DFT results

RPBE ΔSCF on r2SCAN+rVV10 geometries predicts that a C atom (in C6H18N3Sn; bonded to 3 H and N; one of 6 alike) of reacted Sn(NMe2)4 (split into C6H18N3Sn (on Ru) and C2H6N (on Ru)) on bare Ru(0001) (coverage 0.99 per nm²) (remark: its lab check passed, but had no case like this; other products may be lower) has a core-level C 1s binding energy (from the Fermi level, calibrated to one measured line) of 285.27 eV.

r²SCAN predicts that a Zn atom (bonded to 4 O; 2.14 Å from the defect) at an O vacancy (charge +2; the missing O was bonded to 1 In, 1 Ga and 1 Zn; nearest metals In at 1.8 Å, Zn at 2.1 Å, Ga at 2.5 Å, Zn at 2.8 Å and Zn at 3.1 Å) in a-InGaZnO4 at a low density of 5.24 g/cm³ (remark: not checked against measurements; a learned potential made the glass; includes a lasting rearrangement of the glass; without the cell's charged background, about 0.2 eV higher per unit of positive charge; with the core hole its sign may differ) has an initial-state Zn 1s binding-energy shift (relative to its element's mean in the defect-free film) of 0.67 eV and an initial-state Zn 1s binding-energy shift (relative to the same atom without the defect) of 0.74 eV.

harmonic transition-state theory on rev-vdW-DF2 predicts that CHCHCCO* → C2H2* + CCO* on Cu(111) (remark: this method missed its lab check on barriers) has a log10 of the forward rate constant in s⁻¹ (200 °C) of 0.1, a log10 of the forward rate constant in s⁻¹ (300 °C) of 2.3, a log10 of the forward rate constant in s⁻¹ (400 °C) of 3.9 and a log10 of the backward rate constant in s⁻¹ (300 °C, per site at unit coverages) of 3.8.

HSE06 on r2SCAN geometries predicts that an O atom (bonded to 2 In and 2 Ga; 3.53 Å from the defect) at interstitial H (charge -1; as a hydroxyl; nearest metals In at 2.4 Å, In at 2.5 Å, In at 2.6 Å, Ga at 2.9 Å and In at 2.9 Å) in amorphous In-Ga oxide (In:Ga = 3:1) (remark: such values missed their lab check; a learned potential made the glass; it may ionize in a larger cell; metals trap two of the electrons, and in HSE06 such forms are almost never as stable as charge +1) has a quadrupole coupling C_Q of ¹⁷O of -3.62 MHz.

r2SCAN ΔSCF on r2SCAN+rVV10 geometries gives a C atom (in CH3; bonded to 3 H, and to Si of the surface) of reacted ZnMe2 (split into CH3Zn (on Si) and CH3 (on Si)) on bare Si(100) p(2×2) surface with tilted dimers (θ = 0.85 nm⁻²) (remark: its lab check passed, but had no case like this; other products may be lower) a core-level C 1s binding energy (from the vacuum level of the adsorbate-free surface, calibrated to one measured line) of 289.18 eV.

transition-state theory on ωB97M-V//PBE0-D3(BJ) predicts that the gas-phase reaction BH2(vinyl) → BH + C2H4 (remark: not checked against measurements; the saddle lies below the separated products) has a log10 of the high-pressure rate constant in s⁻¹ (200 °C) of -24.8, a log10 of the high-pressure rate constant in s⁻¹ (300 °C) of -17.6 and a log10 of the high-pressure rate constant in s⁻¹ (400 °C) of -12.5.

r²SCAN predicts that the threading screw dislocation (TSD) in InN (space group P63mc, No. 186) (Burgers vector [0001], line along [0001], core structure: double 6 ring, with its middle columns unbonded, dipole array with cores 21 Å apart) (remark: not checked against measurements; the cell has little or no gap, so it may not be converged) has a smallest bond angle (at the core) of 75 degrees and a largest bond angle (at the core) of 136 degrees.

HISS + transition-state theory with a kT/h prefactor gives an N dangling bond (backed by three Ga) near the interface of Si$_3$N$_4$ on the polar faces of GaN (0.9 Å into the GaN from interface 2, the N face, (000-1), of GaN against Si3N4, total charge 0, reaction: N• + H2 → N-H + H) (remark: one path at one site in one model; the released atom ends up bonded, not free; not checked against measurements) a log10 of the zero-point-corrected reverse rate per second (at 125 °C) of -0.5 and a log10 of the zero-point-corrected reverse rate per second (at 400 °C) of 5.2.

ωB97M-V//ωB97X-D3(BJ) predicts that gaseous InMe2(iBu) (name: isobutyldimethylindium) has a In 5p share of the extra electron's orbital in the relaxed anion of 56 %, a In 5s share of the extra electron's orbital in the relaxed anion of 17 %, a C 2p share of the extra electron's orbital in the relaxed anion of 10 %, a H 1s share of the extra electron's orbital in the relaxed anion of 6 %, a share of the extra electron's orbital in the relaxed anion that lies outside the free atoms' occupied shells of 7 % and a root-mean-square radius of the extra electron's orbital in the relaxed anion of 2.4 Å.

r2SCAN+rVV10 on rescaled r2SCAN geometries predicts that interstitial C in Mo (space group Im-3m) (most stable site, C next to 6 Mo, C taken from diamond) (remark: the same calculation in r2SCAN missed its lab check on heats of solution) has a solution energy (without zero-point energy) of 1.46 eV.

rev-vdW-DF2 predicts that adsorbed CH3CCCCH3 on Al/Ni-terminated NiAl(110) has a net Bader charge on the adsorbate of -1.73 e, a work function change on adsorption (one adsorbate per 0.94 nm²) of -0.59 eV and a highest harmonic wavenumber of the adsorbate of 2981 cm-1.

rev-vdW-DF2//r2SCAN+rVV10 gives the etch reaction CaF2(s) + 2 CH4(g) → Ca(CH3)2(g) + 2 HF(g) of bulk CaF2 (space group Fm-3m) (remark: only r2SCAN+rVV10 has a lab check's verdict) an overall reaction energy per atom removed of 9.60 eV.

r²SCAN predicts that F segregants at the asymmetric 52.2° Σ75 (3 -4 0)/(2 -11 10) grain boundary in fcc Rh (most stable arrangement found, 3.69 solute atoms per nm²) (remark: the solute changed the boundary's structure) has a shortest F-Rh distance of 2.02 Å, a mean Bader charge of the F solute atoms of -0.65 e and a mean Voronoi volume of the F solute atoms of 14.1 Å³.

r2SCAN-D4//ωB97X-D3(BJ) predicts that gas-phase dissociative attachment (e + Fe(CO)(NO)2 → CO + Fe(NO)2⁻) (remark: not checked against measurements) has a thermochemical threshold energy at 0 K of 0.54 eV.

r²SCAN predicts that a Zn atom (bonded to 4 O; to 5 O without the defect; 3.23 Å from the defect) at interstitial H (charge -1; as a hydroxyl; nearest metals Zn at 2.4 Å, Zn at 2.5 Å, Zn at 2.5 Å, Zn at 2.5 Å and Zn at 2.6 Å) in indium zinc oxide (amorphous, 1 In per 5 Zn) (remark: such values missed their lab check; a learned potential made the glass; it may ionize in a larger cell; metals trap two of the electrons, and in HSE06 such forms are almost never as stable as charge +1) has a quadrupole coupling C_Q of ⁶⁷Zn of 32.5 MHz and a field-gradient asymmetry η of 0.40.

HSE06-D3//r2SCAN+rVV10 gives Et2O adsorbed on α-cristobalite SiO2(101) with 4.9 single silanols per nm² (molecular adsorbate, areal density 0.61 nm⁻²) (remark: the same calculation in r2SCAN+rVV10 missed its lab check) an adsorption energy (negative if bound) of -0.81 eV.